Simulation summary

Formula; Symmetry; Functional; Result
Sn2SbTe4; Cmmm; r²SCAN+rVV10; "nearest neighbours (Sn–Te) 3.03 Å; nearest neighbours (Sb–Te) 3.09 Å"
Ba2ZnSn3; Pmm2; r2SCAN; "nearest neighbours (Zn–Sn) 2.62 Å; nearest neighbours (Sn–Sn) 2.87 Å; nearest neighbours (Ba–Sn) 3.67 Å"
platinum gallium germanide Pt4GaGe; P4/mmm; r2SCAN; "nearest neighbours (Pt–Ge) 2.51 Å; nearest neighbours (Pt–Ga) 2.52 Å"
scandium rhenium silicide Sc5Re8Si12; Amm2; r2SCAN; "nearest neighbours (Re–Si) 2.38 Å; nearest neighbours (Sc–Si) 2.59 Å"
ScTi2Sn; Cmcm; r2SCAN; "nearest neighbours (Ti–Ti) 2.81 Å; nearest neighbours (Sc–Sn) 2.94 Å"
iron zinc germanide Fe3ZnGe; R-3m; r2SCAN; "nearest neighbours (Fe–Ge) 2.49 Å; nearest neighbours (Fe–Zn) 2.54 Å"
C16H18N2O; P-1; r²SCAN+rVV10; "nearest neighbours (H–N) 1.01 Å; nearest neighbours (C–H) 1.08 Å; nearest neighbours (C–N) 1.28 Å; nearest neighbours (C–O) 1.33 Å; nearest neighbours (C–C) 1.39 Å"
Nd2NiB10; Pbam; r2SCAN; "nearest neighbours (B–B) 1.68 Å; nearest neighbours (Ni–B) 2.10 Å; nearest neighbours (Nd–B) 2.88 Å"